First-principles data

Crystal & Space group & System & Method & Remark & Result \\
\hline
ScF3(100) at its fivefold site & - & reaction Sc* + F* + C2H6(g) → Sc(C2H5)* + HF(g) at a top Sc atom (originally bonded to 5 F), 1.62 nm² cell & ωB97M-V//r2SCAN+rVV10 & not checked against measurements & reaction energy of the ligand uptake step 2.91 eV \\
trisilicon tetranitride (Si3N4) & P6_3/m, #176 & decohesion between adjacent (10-11) planes, β-Si3N4-type structure, cut between atomic planes 0.26 Å apart, with N outermost on both sides & DFT (r2SCAN) & - & decohesion stress at 1.4 Å opening without atomic relaxation 27.5 GPa; decohesion stress at 1.9 Å opening without atomic relaxation 7.00 GPa; decohesion stress at 2.6 Å opening without atomic relaxation 2.15 GPa; decohesion stress at 3.6 Å opening without atomic relaxation 0.53 GPa \\